DFT results

With HSE06, we obtain for a W interstitial in diamond cubic silicon (+1 charge state, S = 1/2, near-C3v symmetry) (remark: sensitive to the k-mesh) a net spin on all the Si atoms of 0.60 electrons and a net spin on all the W atoms of 0.40 electrons.